Formula	Symmetry	Functional	Cell volume per atom [Å³ per atom]
ZrTiSi2	Pmmm	PET-OMat-S (machine-learned potential)	16.5